DFT results

[a collision-limit estimate on PBE0-D3(BJ)] gas-phase reaction SiCl3(NEt2) → SiCl3 + NEt2 (remark: not checked against measurements): log10 of an upper bound on the high-pressure rate constant in s⁻¹ at 200 °C = -22.4, log10 of an upper bound on the high-pressure rate constant in s⁻¹ at 300 °C = -15.1, log10 of an upper bound on the high-pressure rate constant in s⁻¹ at 400 °C = -9.9
[rev-vdW-DF2] the reaction CH2NH2* → CHNH2* + H* on Ru(0001) (remark: not checked against measurements): surface reaction energy ΔE, each adsorbate in its own cell = -0.24 eV
[r2SCAN+rVV10] hydrogen-free a-SiOC containing 9 at.% carbon (Si42C10O64 cell), one Ne atom, most favorable site in one cell, center to nearest glass atom 3.09 Å before insertion, shortest contact after insertion 3.10 Å for Ne–O, no thermal motion (remark: the glass is a bond-switching model): q_Bader(Ne) = -0.01 e, largest shift in position of a host atom = 0.01 Å, glass strain energy = 0.00 eV
[RPBE ΔSCF on r2SCAN+rVV10 geometries] p(2×1)-O/Mo(110) (0.5 ML, threefold hollow), N atom (in H3N2; bonded to 2 H and N, and to Mo of the surface) of the adsorbed product of the step N2H4 → NHNH2* + H* (N2H4 dissociates at a bond to H), surface coverage 0.89 nm⁻² (remark: the product may have lower forms): binding energy of the N 1s photoemission line (zero at the Fermi level, calibrated using one measured line) = 400.62 eV
[transition-state theory on rev-vdW-DF2//r2SCAN+rVV10] TiN(111) with a full monolayer of O at the next-layer N lattice sites and 1/3 ML H bonded to O, MoO2Br2 adsorbed, 0.93 nm² surface unit cell (remark: not checked against measurements; crowded by its periodic images; the adsorbed molecule is an ion): kB T² d ln k_des/dT for molecular desorption at 250 °C = 0.98 eV, 150 °C rate constant for desorption as the intact molecule, as log10(k/s⁻¹) = 5.9, 250 °C rate constant for desorption as the intact molecule, as log10(k/s⁻¹) = 8.2, 350 °C rate constant for desorption as the intact molecule, as log10(k/s⁻¹) = 9.7, 450 °C rate constant for desorption as the intact molecule, as log10(k/s⁻¹) = 10.7
[r2SCAN ΔSCF on r2SCAN+rVV10 geometries] α-cristobalite SiO2(101) with 4.9 single silanols per nm², O atom (in C9H23HfN2O; bonded to C and Hf; accepting an H bond from O) of the adsorbed product of the step O-Hf(NEtMe)3* + iPrOH → O-Hf(NEtMe)2(OiPr)* + HNEtMe (earlier: Hf(NEtMe)4 binds at O-H and loses NEtMe as HNEtMe), coverage 0.61 per nm² (remark: not checked against measurements; the product may have lower forms): core-level O 1s binding-energy shift (relative to O bonded to H and C in gaseous iPrOH) = -1.99 eV, initial-state part of the O 1s shift (relative to O bonded to H and C in gaseous iPrOH) = 0.14 eV, final-state (screening) part of the O 1s shift (relative to O bonded to H and C in gaseous iPrOH) = -2.13 eV
[RPBE] cubic Nb (space group Im-3m), vacancy-mediated jump of one Ta solute atom into an adjacent vacant Nb site, jump vector (0.5, 0.5, 0.5) in fractional coordinates, jump length 2.86 Å (remark: not checked against measurements): migration energy Em = 0.74 eV
[DD-r2SCAN] monoclinic HfO2 (space group P21/c), Ta in an interstitial position (Ta_i), total spin moment of 1 μB in the +2 charge state and 0 μB in the +1 charge state (remark: the host also self-traps holes; such values missed their lab check): vertical photoluminescence energy for hole capture at charge +1 = 3.89 eV, vertical photoionisation energy for hole release from charge state +2 = 5.45 eV
[r2SCAN with a full core hole] a-In-Zn-O (cation ratio In:Zn = 1:1), mean spectrum of 8 random O atoms, defect-free, melt-quenched sample 3, broadened by 1 eV, energy scale aligned to the experimental peak of ZnO (remark: such values missed their lab check; a learned potential made the glass): leading-edge position of the O K-edge XAS at σ_abs = 0.25 Mb = 531.94 eV, O K-edge XAS intensity-weighted average energy (IWAE, 528–548 eV) = 538.41 eV, O K-edge XAS peak position (1st of 2 peaks) = 533.8 eV, energy of the 2nd of 2 peaks in the O K-edge XANES = 537.6 eV
[DFT (r2SCAN)] Si (space group Fd-3m), ordered substitutional alloy with As occupying 1/16 of the Si sites, Si15As (F-43m), uncharged cell, pure shear stress on (111) along [11-2], other stresses zero: normal strain εn across the shear plane at γ = 1.4% = 0.0 %, normal strain εn across the shear plane at γ = 3.5% = 0.1 %, normal strain εn across the shear plane at γ = 7% = 0.3 %, normal strain εn across the shear plane at γ = 10.5% = 0.5 %, normal strain εn across the shear plane at γ = 14% = 0.6 %, normal strain εn across the shear plane at γ = 17.5% = 0.7 %
[CCSD(T)//ωB97X-D3(BJ)] gas-phase negative ion formation via e⁻ + SiOF(OH) → SiO(OH) + F⁻ (remark: not checked against measurements): thermodynamic threshold energy at 0 K = 3.01 eV
[r2SCAN+rVV10 with HSE06 band edges] rhombohedral Sb2Te3 (space group R-3m), interstitial B, in the growth that favours it most, with chemical potentials relative to the elements of 0 eV for B (remark: an unsure finite-size correction; not converged with the cell's size; a lower state may be missing; not checked against measurements): formation energy E_f of the defect with charge -1 for a Fermi level at the top of the valence band = 2.88 eV
[r2SCAN with spin–orbit coupling + Boltzmann transport with a constant mean free path] C15 ZrW2, DFT-r2SCAN optimised crystal structure (remark: the same calculation in r2SCAN missed its lab check; the mean Hall coefficient's sign depends on the scattering that is assumed): normal Hall coefficient at 295 K (low field, negative for n-type conduction) = -1.23 ×10⁻¹⁰ m³/C
[DFT (r2SCAN)] amorphous phase of In-Ga-Zn-O with 2:1:1 cation stoichiometry, In atom (neighbours O at 2.09, 2.16, 2.17, 2.24 and 2.33 Å; H at 1.88 Å; nearest metal Ga at 3.07 Å; 1.88 Å from the defect) at interstitial H (charge -1; as H on metal; nearest metals In at 1.9 Å, In at 1.9 Å, In at 2.9 Å, Zn at 3.3 Å and Ga at 3.4 Å) (remark: such values missed their lab check, which had only other elements; a learned potential made the glass; usually not the lowest form at this charge): ¹¹⁵In nuclear quadrupole coupling constant (C_Q) = -150 MHz, quadrupole asymmetry parameter η = 0.12
[DFT-PBEsol] asymmetric 52.2° grain boundary (5 -11 3)/(-5 -9 7) (Σ31) in bcc W (remark: not checked against measurements): grain boundary energy (γgb) = 2.54 J m⁻²
[r2SCAN+rVV10] silicon-doped wurtzite AlN (6.25% of the cation sites) with 2.08% compensating cation vacancies, (0001) film, -1% biaxial strain, one Al44Si3N48 SQS: cell volume divided by the number of cation sites = 20.29 Å³, ratio of lattice constants c/a = 1.629, average internal structural parameter u = 0.3789, mean of the two in-plane normal stresses (positive in tension) = -5.0 GPa
[r2SCAN+rVV10] sphalerite-type Al0.75Sc0.25N with 4.17% Zn occupancy of the cation sites and 4.17% O occupancy of the anion sites, relaxed lattice parameters and positions (zero stress), one Al34Sc12Zn2N46O2 SQS, no configurational averaging: effective coordination number of N = 3.9, average first-shell bond length of N = 1.934 Å, effective coordination number of O = 3.4, average first-shell bond length of O = 1.971 Å
[PBEsol ΔSCF on r2SCAN geometries] 4H-SiC, F dopant on a C site (F_C), 4H polytype, charge +3, on the C site with 4 Si at 1.88 to 1.90 Å, atom: F with 4 Si at 1.88 to 2.33 Å, part of the defect (remark: such values missed their lab check, which had only other elements): F 1s core-level binding energy shift relative to substitutional F on the C site in charge state +1 = 0.75 eV
[RPBE on r2SCAN geometries] trigonal Ta2N (space group P-31m), Co dopant on a N site (Co_N), lowest-energy inequivalent site, rich limits bounded by the elemental phases or spontaneous vacancy formation, competing compounds not considered (remark: not checked against measurements): solution energy of Co under Ta-rich conditions, relative to bulk Co = 2.58 eV, solution energy of Co under N-rich conditions, relative to bulk Co = 4.93 eV
[LAK] substitutional Cl on the O site in the TiN(001)/m-ZrO2(010)/TiN(001) metal–insulator–metal stack, 2.3 angstrom from the electrode's outer atomic plane at interface no. 1, bonding partners 1 Ti and 2 Zr, 9.2×10¹³ per square centimetre (remark: one site in one model; includes another atom's leaving its site; the oxide holds a little charge at the Fermi level; only its sign was checked against measurements): ΔΦB,n (> 0 when the effective work function increases) = 0.01 eV
[hybrid DFT (HSE06)] beta-Si3N4 (space group P63/m), interstitial Pt, charge +1, spin 1/2, about Ci symmetry, nucleus: Pt with 6 N at 2.40 to 2.67 Å, part of the defect and with the most spin (remark: transition-metal guests' couplings missed their lab check; the orbital term is left out, and may be large): ¹⁹⁵Pt dipolar hyperfine constant A_dip (A∥ = A_iso + 2A_dip) = -274 MHz
[ωB97M-V/SMD//B3LYP-D4] wet-etch reaction in which aqueous HF2⁻ cleaves the Si-O bond of SiF3-OPO(OH)2 (a molecular model of phosphosilicate glass), associative attack at 1 molar etchant, with 3 more water molecules included explicitly (remark: this method missed its lab check): electronic energy of the post-reactive complex measured from the reactants at infinite separation = -183.3 kJ mol⁻¹
[r2SCAN+rVV10] 180° ferroelectric domain wall lying in the (10-10) plane of wurtzite Al0.750In0.250N, inversion boundary IDB* with zigzag structure, one sample of random alloy disorder on 216 sites (remark: not checked against measurements): γDW = 241 mJ/m², average barrier to domain-wall displacement by one step with the wall constrained to stay planar = 556 mJ/m²
[scalar-relativistic r2SCAN] isolated F⁰–Hg⁰ atom pair, lowest-lying electronic state obtained: highest occupied one-electron energy level at an internuclear separation of 0.6 Å = -4.11 eV, highest occupied one-electron energy level at an internuclear separation of 0.7 Å = -2.85 eV, highest occupied one-electron energy level at an internuclear separation of 0.8 Å = -2.56 eV, highest occupied one-electron energy level at an internuclear separation of 0.9 Å = -2.33 eV, highest occupied one-electron energy level at an internuclear separation of 1 Å = -2.19 eV, highest occupied one-electron energy level at an internuclear separation of 1.1 Å = -1.92 eV
[DFT (r2SCAN)] cubic NiAl (space group Pm-3m), Cl in an interstitial position (Cl_i) (remark: not checked against measurements; may not be converged with the cell's size): relative formation energy of Cl (most stable site = 0) under extreme Ni-rich conditions, at which a native defect forms at no energy cost = 2.85 eV, relative formation energy of Cl (most stable site = 0) under extreme Al-rich conditions, at which a native defect forms at no energy cost = 2.98 eV, relative formation energy of Cl (most stable site = 0) at chemical potentials midway between the two limits = 2.47 eV
[PBEsol + Landauer transport] S substituting for Cu at the (211) twin boundary in θ-CuAl2, boundary loaded with 2.71 solute atoms per nm² (remark: the same calculation in r2SCAN missed its lab check on pure metals' clean boundaries; may include another fault beside the boundary; the solute changed the boundary's structure; may not be converged): segregation-induced change in GB specific resistance = 0.293 fΩ m², AR = 1.16 fΩ m², mean electron reflectivity = 53.4 %, Landauer conductance per unit area = 0.4604 ×10¹⁵ S/m²
[r2SCAN with semicore states] amorphous phase of In-Ga-Zn-O with 5:1:3 cation stoichiometry, O atom (bonded to 1 In and 2 Ga at 1.86 to 2.09 Å), pristine, quenched model 4 (remark: such values missed their lab check; a learned potential made the glass): oxygen-17 quadrupolar coupling C_Q = 6.50 MHz
[PBE0-D3(BJ)] gas-phase reaction Ir(OAc)3 → Ir(OAc)2 + OAc: initial-state Ir-O bond length for the ligand that is lost = 2.060 Å, Σ(Wiberg-Mayer bond orders) to the leaving ligand = 0.86, net Bader charge on the leaving group in the reactant = -0.49 e, electronic dissociation energy to unrelaxed fragments = 494 kJ mol⁻¹
[PBE0-D3(BJ) on r2SCAN+rVV10 geometries] organosilicate glass (SiCOH) with one methyl group to three Si (modelled as Si30C10O55H30), one Kr atom, at one cell's bottleneck, in a ring of 11 Si and 11 O atoms, centred 1.21 Å from the nearest atom of the undisturbed glass, closest contact Kr to H 2.64 Å (remark: not checked against measurements; the glass is a bond-switching model): ETS − E_gas for permeation (TS: highest point of the easiest path through the glass, gas: free-gas reference state) = 0.78 eV, migration energy Em (deepest site to the peak of the lowest-barrier path across the glass) = 1.03 eV
[DD-PBE0 on r2SCAN geometries] extra Co atom in hydrogenated amorphous silicon carbide (SiC:H) with 42% H, lowest-energy site per supercell, averaged over supercells (remark: not checked against measurements; the glass is a bond-switching model; this method may prefer other sites): E(+1/0) - E_VBM = 1.71 eV
[binary-encounter-Bethe (BEB) theory on Hartree-Fock orbitals with an ωB97M-V threshold] gaseous AsCl2(SMe), name: dichloro(methanethiolato)arsine (remark: not checked against measurements): 70 eV total electron ionisation (EI) cross-section = 15.9 Å², 100 eV total electron ionisation (EI) cross-section = 15.2 Å², 200 eV total electron ionisation (EI) cross-section = 11.6 Å², 500 eV total electron ionisation (EI) cross-section = 6.57 Å², 1000 eV total electron ionisation (EI) cross-section = 3.92 Å²
[LAK on r2SCAN geometries] a-InGaZnO4 at a low density of 5.53 g/cm³, O atom (of those within 4 Å) whose 1s level changes most at an O vacancy (charge +2) (remark: such values missed their lab check; a learned potential made the glass; some sites include a lasting rearrangement of the glass): mean magnitude of the ¹⁷O quadrupolar coupling constant C_Q over 32 sites = 3.96 MHz, minimum magnitude of the ¹⁷O quadrupolar coupling constant C_Q over 32 sites = 1.59 MHz, maximum magnitude of the ¹⁷O quadrupolar coupling constant C_Q over 32 sites = 6.59 MHz, 1σ variation over 32 sites in the unsigned ¹⁷O NMR quadrupolar coupling C_Q = 1.40 MHz, 5-site mean of the magnitude of C_Q = eQV_zz/h for O-17 bound to 2 In and 1 Ga = 5.25 MHz, size of the quadrupole coupling C_Q of ¹⁷O (mean over the 3 sites where it's bonded to 2 In, 1 Ga and 1 Zn) = 3.64 MHz